1. intermetallic Sr₅In₃ (space group Fmmm): HISS density of states N(E) averaged over approximately E_F ± 0.4 eV 0.742 states/eV per atom
2. merenskyite (PdTe₂), Pd-site Ni (NiPd), 1 in 9: optB88-vdW density of states N(E) averaged over approximately E_F ± 0.4 eV 0.482 states/eV per atom